Calculated properties

Compound	System	Method	Remark	Result
interstitial H near the interface of Si3N4 on the polar faces of GaN	5.4 Å into the GaN from interface 2, the N face, (000-1), of GaN against Si3N4, bonded to 1 Ga + 1 N at charge +1, bonded to 3 Ga at charge -1	DFT-HSE06	one site in one model; the H stays a proton, with its electrons on the stack's own atoms; this method missed its lab check	69Ga isotropic hyperfine interaction at the main spin-bearing atom, charge state 0 1833.4 MHz
N vacancy near the pseudomorphic Al0.25Ga0.75N/GaN(0001) interface	1.6 Å into the Al0.25Ga0.75N from interface 2, the N face, (000-1), of GaN against Al0.25Ga0.75N, at a site bonded to 1 Al + 3 Ga	DFT-HSE06	one site in one model; this method missed its lab check	69Ga isotropic hyperfine interaction at the main spin-bearing atom, charge state 0 1297.3 MHz
N vacancy near the pseudomorphic Al0.5Ga0.5N/GaN(0001) interface	1.0-Å depth in Al0.5Ga0.5N relative to interface 1, where Al0.5Ga0.5N meets the (0001) Ga-face of GaN, 1 bonds to Al and 3 to Ga	DFT-HSE06	one site in one model; this method missed its lab check	69Ga isotropic hyperfine interaction at the main spin-bearing atom, charge state +2 80.2 MHz
H interstitial at Si3N4/polar Al0.25Ga0.75N interfaces	interface 2: Si3N4 on the (000-1) N-terminated face of Al0.25Ga0.75N, site 5.8 Å into the Al0.25Ga0.75N, bonded to 1 N at q = +1, to 3 Al at q = -1	DFT-HSE06	one site in one model; the H stays a proton, with its electrons on the stack's own atoms; this method missed its lab check	69Ga isotropic hyperfine interaction at the main spin-bearing atom, charge state 0 2146.5 MHz
V_N defect in the interface region of SiO2 on GaN(1-100)	interface 2, 6.2 Å into GaN, 4×Ga coordination	DFT-HSE06	one site in one model; this method missed its lab check	69Ga isotropic hyperfine interaction at the main spin-bearing atom, charge state +2 80.6 MHz
missing O atom with 2 H atoms added, near the boundary of amorphous HfO2 on amorphous InGaZn4O7	d_int = 0.6 Å (in a-InGaZn4O7, from interface #1)	DFT-HSE06	one site in one model; this method missed its lab check	69Ga isotropic hyperfine interaction at the main spin-bearing atom, charge state +1 3046.2 MHz
arsenic dangling-bond site (2 Ga + 1 In back bonds) with extra H near the interface that Al2O3 forms with the (110) surface of In0.5Ga0.5As	lower In0.5Ga0.5As (110) face against Al2O3, interface 2, 1.0 Å into In0.5Ga0.5As	DFT-HSE06	one site in one model; this method missed its lab check	69Ga isotropic hyperfine interaction at the main spin-bearing atom, charge state -1 2792.0 MHz